Simulation summary

crystal; symmetry; method; remark; calculated electronic band gap Eg with SOC included [eV]; experiment
ThCuSnH; P-3m1; r²SCAN; -; 0.00; -
Pt3AuBe2; P4/mmm; r²SCAN; -; 0.00; -
PuPt4Au; F-43m; r²SCAN; -; 0.00; -
Sn2Sb2Te5; P-3m1; HSE; -; 0.00; -
PrOs2Si2; I4/mmm; r²SCAN; 4f levels left out; 0.00; -
AuZnSb; F-43m; HSE; -; 0.00; -
AuZn2Sn; Cm; r²SCAN; -; 0.00; -
LaTa3O9; C2/m; r²SCAN; -; 2.81; LaTa3O9 (perovskite): band gap = 3.87 eV